At the LDA level, a (110) slab of MnRu5Al4 in #123 (4.2 Å thick film) shows a magnetic moment of 0.35 Bohr magnetons per atom.

According to vdW-DF-C09, a (001) film of Ti2Co7 (about 12 Å thick) has a magnetic moment of 0.82 Bohr magnetons per atom.

According to GGA-PBEsol, the (101) surface of Ho2SbO2 in I4/mmm (3.6 Å film) has a magnetic moment of 1.57 Bohr magnetons per atom.

According to GGA-PBEsol, Ni7Ru in #187 has a magnetic moment of 0.54 Bohr magnetons per atom.